{"compound": "Rb2GeClI2Br", "space_group": "Immm, No. 71", "method": "PET-MAD-S 1.6 (machine-learned potential)", "remark": "doubtful: the cell and its end members may not have kept one structure", "ΔH_mix relative to Rb2GeClBr3 (Immm) and Rb2GeClI3 (Immm) [meV atom⁻¹]": -21.69}